Computed values

## Hf₃Si₂ in P4/mbm
r²SCAN+rVV10 results
energy of formation: -0.86 eV/atom

## Ca₂NiGe₂ in C2/m
DFT-PBEsol results
energy of formation: -0.63 eV/atom

## inverse spinel Zn₂SnO₄ in Imma, interstitial copper
DFT-r2SCAN results
remark: may include the filling of a band
binding energy of one added Cu atom: -2.77 eV

## Ga₂₇As₂₆N in P1
DFT-HSE06 results
volume: 22.4 Å³/atom

## Ba₈Nb₇VO₂₈ in Cm
DFT-r2SCAN results
volume: 20.2 Å³/atom

## LaSb₂ in Cmce, (101) surface plane
r²SCAN+rVV10 results
work function: 3.97 eV

## Sc₅Hf₅Si₆ in Amm2
a learned potential, on slabs that it relaxed and DFT didn't results
mean surface energy of the equilibrium shape, from slabs that a learned potential relaxed and DFT didn't: 2.01 J/m²
share of the equilibrium shape on its main form of face, from slabs that a learned potential relaxed and DFT didn't: 20 %
flatness of the equilibrium shape, from slabs that a learned potential relaxed and DFT didn't: 1.11
elongation of the equilibrium shape, from slabs that a learned potential relaxed and DFT didn't: 1.02
sphericity of the equilibrium shape, from slabs that a learned potential relaxed and DFT didn't: 0.97

## NdCoC2 in Cc, (010) surface
DFT-r2SCAN results
adsorption energy of whole NH3 in r2SCAN: -0.82 eV